Pt2S2SeTe (P3m1), neutral Se-on-Te antisite, 24-atom cell | rev-vdW-DF2 | mean radial displacement of the defect's first coordination shell (positive outward) -0.027 Å | maximum host-atom displacement Δr_max 0.100 Å
KMo2AgC2 (P-6m2), V_{Ag}^0 center, 24-atom simulation cell | DFT (PBE) | mean radial displacement of the defect's first coordination shell (positive outward) 0.056 Å | maximum host-atom displacement Δr_max 0.265 Å
Al2PAs (P-4m2), V_{As}^0 center, 64-atom simulation cell | DFT (PBEsol) | mean radial displacement of the defect's first coordination shell (positive outward) -0.299 Å | maximum host-atom displacement Δr_max 0.375 Å
LaP5 (lanthanum pentaphosphide) (P21/m), V_{La}^0 center, 36-atom simulation cell | DFT (PBEsol) | mean radial displacement of the defect's first coordination shell (positive outward) -0.037 Å | maximum host-atom displacement Δr_max 0.205 Å